DFT results

| compound | space group | case | method | remark | result |
|---|---|---|---|---|---|
| diamond cubic silicon | Fd-3m, no. 227 | point defect Nb_Si, chemical potentials referenced to the elemental phases | HSE06 hybrid DFT | a hybrid suits this metal reservoir poorly; not checked against measurements | formation energy for EF in the middle of the band gap 3.23 eV; defect charge state q (EF at midgap) 0.00 e; formation energy in the +1 charge state with the Fermi level at the valence band maximum 2.89 eV; formation energy in the 0 charge state with the Fermi level at the valence band maximum 3.23 eV; formation energy in the -1 charge state with the Fermi level at the valence band maximum 3.91 eV |
| Zn-doped Σ13 (31-40)[0001] symmetric tilt grain boundary in hcp Ru | - | solute coverage of one atom per 0.83 nm² | RPBE | only its sign in r2SCAN was checked against measurements; the host has moments that may be an artifact | Rice-Wang change in cleavage work per impurity atom (negative when embrittling), impurity left in place on cleavage -0.95 eV |
| bare wurtzite ZnO(10-10) | - | ordered monolayer of the phosphonic acid C7H9O3P (R-PO(OH)2 → RPO3H* + H*, R = benzyl, H* on a surface anion), 2.39 molecules/nm², 2 per cell | optB88-vdW on rev-vdW-DF2 geometries | not checked against measurements; protons moved, so the layer isn't quite the equation's product | average reaction energy per adsorbate (uncoated surface and gas as reference, negative = favourable) -4.18 eV |
| clean NiSi(010) (Pnma setting, b the shortest axis) | - | Cl atom (in Cl2Ge; bonded to Ge, and to Si of the surface) of reacted GeCl4 (split into Cl3Ge (on Ni and Si) and Cl (on Si)), at a coverage of 0.89/nm² | r²SCAN ΔSCF on r²SCAN+rVV10 geometries | its lab check passed, but had no case like this; the thin slab distorts; the surface is metastable, as it has a lower form; other products may be lower | binding energy of the Cl 2p3/2 photoemission line (zero at the Fermi level, calibrated using one measured line) 199.14 eV |